DFT results

ZrMoN2(10-11) surface [P63/mmc, no. 194]; r²SCAN; surface formation energy: 1.36 J m-2
Ti2Nb7MoTe12S4(10-13) surface [P-6m2, no. 187]; r²SCAN; surface formation energy: 0.64 J m-2
BaMn2Te2S [Pmmn], (011) surface; r2SCAN+rVV10; surface formation energy: 0.45 J m-2
Lu2MnO3(CN2) [P-6m2], (11-22) surface; r2SCAN+rVV10; surface formation energy: 1.37 J m-2
Ti3NbFe8Sn4(310) surface [Pm-3m, no. 221]; r²SCAN; surface formation energy: 1.79 J m-2
MnIrAl2(110) surface [P4/mmm, no. 123]; r²SCAN; surface formation energy: 1.90 J m-2
MnCo3Ga8(310) surface [P4/mmm, no. 123]; r²SCAN; surface formation energy: 1.40 J m-2
MoMn(311) surface [Fd-3m, no. 227]; r²SCAN; surface formation energy: 2.42 J m-2